Computed values

We ran HSE06 on hexagonal GdCuSi in P63/mmc and found that its computed VBM–CBM gap is 0.00 eV.

When Am4Zr3TiO14 in R-3m is calculated with HSE06, the computed smallest valence-to-conduction band separation at the same k-point is 2.95 eV.

We ran r2SCAN on rhombohedral Y4NS2 in R-3m and found that its magnetic moment per atom is 0.00 μB/atom.

We ran r2SCAN on tetragonal NiPd2Pt2 in I4/mmm (remark: metallic, and in good metals electrons carry most of the heat) and found that its B/G ratio is 2.64, its longitudinal wave speed cL is 4.63 km s⁻¹, its vt is 2.32 km s⁻¹, its Debye-averaged speed of sound is 2.60 km s⁻¹, its T_Debye is 320 K and its minimal lattice thermal conductivity (k_min) is 0.88 W/(m·K).

We ran r2SCAN on orthorhombic LuBiO3 in Pnma and found that its main component Vzz of the EFG tensor at Lu is 5.89 ×10²¹ V/m², its EFG asymmetry parameter η at the Lu site is 0.71, its unsigned quadrupole coupling constant (QCC) of Lu is 497 MHz, its highest nuclear quadrupole resonance frequency of lutetium is 101 MHz, its main component Vzz of the EFG tensor at Bi is 17.3 ×10²¹ V/m² and its EFG asymmetry parameter η at the Bi site is 0.22.

We ran r2SCAN on hexagonal Sc3Ru2PdSn3 in P-62m and found that its CIE 1976 lightness is 74, its a* value is 1, its CIELAB b* (+ yellow, − blue) is -4 and its CIELAB chroma C* is 5.

When Sc6GeSb2Se3 in C2/m is calculated with r2SCAN, the real part of the relative permittivity at 633 nm is 6.5 and the Im(ε) at 633 nm is 11.

When triclinic C28H16Cd2N4O8 in P-1 is calculated with r2SCAN+rVV10, the average volume per atom is 10.2 Å^3/atom.